MACE-MPA-0 (machine-learned potential) predicts that GdMnTiSn₂ [I4̄m2] (remark: not the ground state) has an elastic constant C44 of 36.93 GPa and a Poisson's ratio (Hill average) of 0.323.

PET-OMat-S (machine-learned potential) predicts that FeRh₂Ga [P4/mmm] has an elastic constant C44 of 95.28 GPa and a Poisson's ratio (Hill average) of 0.327.

PET-MAD-S 1.6+D3(BJ) (machine-learned potential) gives RbPbP [P6₃mc] an elastic constant C44 of 19.85 GPa, a Poisson's ratio (Hill average) of 0.246, a longitudinal speed of sound in a polycrystal of 2.971 km/s, a transverse speed of sound in a polycrystal of 1.724 km/s and an elastic Debye temperature of 178.5 K.

SevenNet-0 (machine-learned potential) predicts that HfZr3Sn2As2 [P3m1] has an elastic constant C44 of 53.27 GPa, a Poisson's ratio (Hill average) of 0.369, a longitudinal speed of sound in a polycrystal of 4.287 km/s, a transverse speed of sound in a polycrystal of 1.954 km/s and an elastic Debye temperature of 232.7 K.

PET-OMAD-S (machine-learned potential) predicts that ScAuHg [P4/mmm] (in the ScAuAg lattice) has an elastic constant C44 of 58.60 GPa and a Poisson's ratio (Hill average) of 0.372.

MACE-MPA-0 (machine-learned potential) gives Mo₄NbN₄ [I4/m] an elastic constant C44 of 38.87 GPa, a Poisson's ratio (Hill average) of 0.381, a longitudinal speed of sound in a polycrystal of 6.831 km/s, a transverse speed of sound in a polycrystal of 2.991 km/s and an elastic Debye temperature of 451.2 K.

PET-OMAD-S (machine-learned potential) gives In2Ga4AlP7 [R3m] an elastic constant C44 of 32.35 GPa, a Poisson's ratio (Hill average) of 0.282, a Vickers hardness (empirical estimate) of 5.645 GPa, a longitudinal speed of sound in a polycrystal of 5.466 km/s, a transverse speed of sound in a polycrystal of 3.011 km/s and an elastic Debye temperature of 358.5 K.

PET-OMAD-S (machine-learned potential) gives BaRu2GeP [I4mm] an elastic constant C44 of 51.91 GPa, a Poisson's ratio (Hill average) of 0.227, a longitudinal speed of sound in a polycrystal of 4.362 km/s, a transverse speed of sound in a polycrystal of 2.591 km/s and an elastic Debye temperature of 315.8 K.

EAM (force field) gives FeAg8 [I4/mmm] an elastic constant C44 of 54.88 GPa, a Poisson's ratio (Hill average) of 0.355, a longitudinal speed of sound in a polycrystal of 4.025 km/s, a transverse speed of sound in a polycrystal of 1.910 km/s and an elastic Debye temperature of 250.8 K.

PET-OMat-S (machine-learned potential) gives La₃BiSe₂ [P3̄m1] an elastic constant C44 of 46.24 GPa, a Poisson's ratio (Hill average) of 0.292, a longitudinal speed of sound in a polycrystal of 3.743 km/s, a transverse speed of sound in a polycrystal of 2.028 km/s and an elastic Debye temperature of 214.2 K.

SevenNet-l3i5 (machine-learned potential) gives Mn₄GaSi₃ [R3] an elastic constant C44 of 68.57 GPa, a Poisson's ratio (Hill average) of 0.293, a longitudinal speed of sound in a polycrystal of 6.053 km/s, a transverse speed of sound in a polycrystal of 3.273 km/s and an elastic Debye temperature of 475.4 K.

PET-OMat-S (machine-learned potential) predicts that TaTiNbMo₅ [I4mm] has an elastic constant C44 of 43.50 GPa, a Poisson's ratio (Hill average) of 0.374, a longitudinal speed of sound in a polycrystal of 5.325 km/s, a transverse speed of sound in a polycrystal of 2.390 km/s and an elastic Debye temperature of 316.3 K.